First-principles data

Compound & System & Method & Remark & Energy relative to AbbA BccB stacking at 2 V/nm [meV per unit cell] \\
\hline
intermediate state of parallel-stacked bilayer GaS midway between the AbbA BccB and AbbA CaaC configurations & sites lettered from the bottom, anions in capitals, in an applied vertical field D/ε0, positive upward, atoms held fixed & r2SCAN+rVV10 & not checked against measurements & 13.08 \\